compound	symmetry	system	method	remark	result	expt.
IrAl	Pm-3m, No. 221	N bound to the Al vacancy	RPBE on rescaled r2SCAN geometries	not checked against measurements; the real crystal is probably full of vacancies, unlike this ideal one	log10 of the vacancies per host atom needed to trap half of the N (100 °C) -1.6; log10 of the vacancies per host atom needed to trap half of the N (400 °C) -1.0; log10 of the vacancies per host atom needed to trap half of the N (800 °C) -0.7	-
Ge	-	substitutional O dopant	DD-RSH-CAM	an unsure finite-size correction; spin-orbit coupling matters here, and is left out; a less sure level; this method missed its lab check	transition level above valence band (0/-1) 0.18 eV; transition level below conduction band (0/-1) 0.54 eV	Ge (Fd-3m): defect level above the valence band = 0.3 eV (for O, acceptor (0/-), substitutional)
isolated slab with 2 metal-atom layers built from bulk P21/c HfO2 in the (-111) orientation	-	2 F in place of one O, substitution density 4 per 44 Å² on each surface	r2SCAN+rVV10	not checked against measurements; it may have no barrier to the lower form; only metastable	surface energy (mean of both faces, relative to the crystal and free HF and H2O at 0 K) -0.94 J/m2; energy relative to the bulk monoclinic (P21/c) phase and free HF and H2O at 0 K -640.1 meV per cation; energy change from the bare film (per O replaced by 2 F, taking up HF and giving off H2O, negative if favorable) -1.631 eV; energy above the lowest structure found for this film 24 meV per cation; magnitude of the difference between its faces' vacuum levels 0.00 eV; change in ionisation energy from the bare film (from the bulk band edge, mean of both faces) 3.00 eV	-
single Rh atom adsorbed on a free-standing 1H-MoS2 monolayer containing one substitutional Nb at one Mo site	-	-	r2SCAN+rVV10	not checked against measurements; assumes that the spin changes freely	barrier to pass through the sheet from where it lands 4.10 eV	-
fluorinated (0001)-oriented alpha-phase Al2O3, fluorine areal density 15.3×10¹⁴ cm⁻²	-	reaction Al(acnac)* + F* + Hacnac(g) → Al(acnac)2* + HF(g) (acnac = 4-iminopent-2-en-2-olate) at a top Al atom (originally bonded to 3 O and 3 F), surface area of 1.37 nm² per cell	ωB97M-V//r2SCAN+rVV10	not checked against measurements; a state may be metastable; crowded by its periodic images	reaction energy of the ligand's uptake -0.09 eV	-
reaction OH* → H* + O* on Si-terminated tetragonal MoSi2(112) precovered with 12.1 O per nm²	-	in-plane cell area 1.24 nm²	harmonic transition-state theory on optB88-vdW//rev-vdW-DF2	the same calculation in rev-vdW-DF2 missed its lab check on clean surfaces' barriers; the surface itself rearranges; the layer rearranges into a higher form than its reference, and a lower one may exist; the layer has a lower arrangement that the search missed; the barrier may be too high, as the path starts above the reactants' lowest state; may include a further rebuilding of the surface	log10 of the forward rate constant in s⁻¹ (200 °C) -8.7; log10 of the forward rate constant in s⁻¹ (300 °C) -5.0; log10 of the forward rate constant in s⁻¹ (400 °C) -2.4; log10 of the backward rate constant in s⁻¹ (300 °C, per site at unit coverages) 3.1	-
extra H atom at an interstitial site in a stack of monoclinic HfO2(001) between TaC(001) electrodes	-	in monoclinic HfO2, 9.1 Å from the outermost electrode plane at interface 1, 7.5×10¹³ cm⁻²	LAK	one site in one model	charge state at the electrode's Fermi level -1 e; number of Bader electrons that the electrode gains from the defect -0.37; Bader charge of the H atom -0.57 e	-
InGaZnO4	P2/m	Rh on Ga's site, with its cations ordered, net spin 1 μB at charge +1 and 2 μB at charge 0	HISS + one-dimensional multiphonon theory with HSE06 coupling	such values missed their lab check badly, and real capture can be far faster	direct multiphonon capture cross-section at 300 K (electron capture at charge +1) 3.5e-16 cm²; direct multiphonon capture cross-section at 300 K (hole capture at charge 0) 2.4e-17 cm²	-
amorphous SiO2 with 4.1 OH per nm², carrying the product of O-H* + Mo(PhEt)2 → O-Mo(PhEt)(PhEt·H)*	-	H2 adsorbed, A = 1.45 nm² per cell	optB88-vdW//r2SCAN+rVV10	not checked against measurements; one patch of a glass that a learned potential made; the precursor's own reaction is doubtful; the slab has a lower form	molecular adsorption energy (negative if bound) -0.10 eV	-
one Y atom on free-standing monolayer 1H-MoS2 with one S vacancy in the upper face	-	where it lands from above	r2SCAN+rVV10	this method missed its lab check	height above the sheet's mid-plane 2.29 Å	-
amorphous In-Ga-Zn oxide (In:Ga:Zn = 1:3:2)	-	In atom (bonded to 5 O at 2.03 to 2.25 Å), defect-free, quenched sample 5	r2SCAN with semicore states	such values missed their lab check, which had only other elements; a learned potential made the glass	quadrupole coupling C_Q of ¹¹⁵In -191 MHz	-
Si	Fd-3m, No. 227	Cl interstitial at the 90° Shockley partial dislocation, Burgers vector 1/6⟨112⟩, line along ⟨110⟩, glide plane (111), core structure: glide set, with the double-period reconstruction, one defect per 15.4 Å of line	DFT-r2SCAN	not checked against measurements	transition level above the bulk valence band (+1/0, in the bulk) 0.74 eV	-